## H2N–Si(μ-CH2)Si–CH3 dimer
r2SCAN ΔSCF with a full core hole results
ΔEB(Si 2p) of the left atom: 0.66 eV
Si 2p core-level shift of the right atom: 0.68 eV

## H2N–Si–Si–CH3 dimers at +1.5% strain
Quantum ESPRESSO (PBE, equivalent core) results
ΔEB(Si 2p) of the left atom: 0.63 eV
Si 2p core-level shift of the right atom: 0.28 eV

## F–Si–Si–H dimers
Quantum ESPRESSO (PBE, equivalent core) results
ΔEB(Si 2p) of the left atom: 1.09 eV
Si 2p core-level shift of the right atom: 0.17 eV

## −1%-strained H3CO–Si(O)(O)–Si–H dimer configuration
VASP (PBE, initial state) results
ΔEB(Si 2p) of the left atom: 1.47 eV
Si 2p core-level shift of the right atom: -0.06 eV

## H–Si–CH2–Si–CH3 surface dimer under +1% strain
VASP (PBE, half hole) results
ΔEB(Si 2p) of the left atom: 0.43 eV
Si 2p core-level shift of the right atom: 0.67 eV

## CH2-bridged silicon dimer terminated by HO (left) and CH3 (right) at a strain of −1%
Quantum ESPRESSO (PBE, equivalent core) results
ΔEB(Si 2p) of the left atom: 1.07 eV
Si 2p core-level shift of the right atom: 0.65 eV

## Si–CH2–Si dimer capped with HO on the left and F on the right and strained by +0.5%
VASP (PBE, initial state) results
ΔEB(Si 2p) of the left atom: 0.11 eV
Si 2p core-level shift of the right atom: 0.72 eV

## HO–Si(NH)–CH2–Si–OH dimer under +0.5% strain
VASP (PBE, initial state) results
ΔEB(Si 2p) of the left atom: 0.49 eV
Si 2p core-level shift of the right atom: 0.39 eV

## dimerized Si surface functionalized as H3CO–Si–Si–NH2
Quantum ESPRESSO (PBE, equivalent core) results
ΔEB(Si 2p) of the left atom: 0.89 eV
Si 2p core-level shift of the right atom: 0.65 eV

## Si–O–Si(O) dimer terminated by H3C on the left and NH2 on the right
Quantum ESPRESSO (PBE, equivalent core) results
ΔEB(Si 2p) of the left atom: 1.31 eV
Si 2p core-level shift of the right atom: 2.13 eV

## HO–Si(μ-CH2)Si–SH dimer
r2SCAN ΔSCF with a full core hole results
ΔEB(Si 2p) of the left atom: 0.69 eV
Si 2p core-level shift of the right atom: 0.92 eV

## H3C–Si(NH)–Si–Cl dimers at +1.5% strain
Quantum ESPRESSO (PBE, equivalent core) results
ΔEB(Si 2p) of the left atom: 0.41 eV
Si 2p core-level shift of the right atom: 0.58 eV

## H3C–Si(NH)–CH2–Si–H dimers at +1.5% strain
Quantum ESPRESSO (PBE, equivalent core) results
ΔEB(Si 2p) of the left atom: 0.87 eV
Si 2p core-level shift of the right atom: 0.56 eV

## CH2-bridged Si dimer with H on the left atom and F on the right at a strain of +1%
VASP (PBE, half hole) results
ΔEB(Si 2p) of the left atom: 0.44 eV
Si 2p core-level shift of the right atom: 1.41 eV

## +1% strained Si surface made up of H-Si-Si-Cl dimers
r2SCAN ΔSCF with a full core hole results
ΔEB(Si 2p) of the left atom: 0.16 eV

## H3C–Si–Si(O)–Cl surface dimer under −1% strain
VASP (PBE, initial state) results
ΔEB(Si 2p) of the left atom: -0.07 eV
Si 2p core-level shift of the right atom: 0.96 eV

## H2N–Si–CH2–Si–F dimers at +0.5% strain
VASP (PBE, initial state) results
ΔEB(Si 2p) of the left atom: 0.10 eV
Si 2p core-level shift of the right atom: 0.65 eV

## H2N–Si–CH2–Si(CH2)–H surface dimer
Quantum ESPRESSO (PBE, equivalent core) results
ΔEB(Si 2p) of the left atom: 0.98 eV
Si 2p core-level shift of the right atom: 0.59 eV

## surface of H3C–Si(O)(O)–Si–SH dimers at a strain of +1%
Quantum ESPRESSO (PBE, equivalent core) results
ΔEB(Si 2p) of the left atom: 2.32 eV
Si 2p core-level shift of the right atom: 0.61 eV

## H2N-Si-O-Si(O)-OH dimer structure at a strain of −0.5%
Quantum ESPRESSO (PBE, equivalent core) results
ΔEB(Si 2p) of the left atom: 1.56 eV
Si 2p core-level shift of the right atom: 2.35 eV

## surface of H3C–Si–O–Si–OH dimers strained by −2%
Quantum ESPRESSO (PBE, equivalent core) results
ΔEB(Si 2p) of the left atom: 1.37 eV
Si 2p core-level shift of the right atom: 1.85 eV

## Br-Si-NH-Si(O)-OCH3 dimer structure at a strain of +0.5%
VASP (PBE, half hole) results
ΔEB(Si 2p) of the left atom: 1.32 eV
Si 2p core-level shift of the right atom: 1.69 eV

## Si–NH–Si(O) dimer with HS– (left) and –PH2 (right) terminal groups
Quantum ESPRESSO (PBE, equivalent core) results
ΔEB(Si 2p) of the left atom: 1.17 eV
Si 2p core-level shift of the right atom: 1.43 eV